With r²SCAN, we obtain for Sr substituting for Hf in monoclinic hafnium oxide (P21/c, monoclinic) (total magnetic moment 2 μB for q = +2 and 1 μB for q = +1, metastable configuration at q = +2) (remark: one charge would lose its carrier to a band; depends on the cell's size; such energies were too low in their lab check) a vertical photoluminescence energy for electron capture at charge +2 of 4.43 eV.